Computed values

We ran r²SCAN on Si5C7 (Pm) and found that its a is 5.305 angstrom, its unit-cell parameter b is 3.013 angstrom and its cell parameter along the c axis is 7.487 angstrom.
When the neutral point defect Vac_{Ti} in rhombohedral Mg2ScTi3S8 (R-3m) (28 atoms/cell) is calculated with GGA-PBEsol, the electronic density of states near the Fermi level (within about 0.4 eV) is 0.323 states/eV per atom.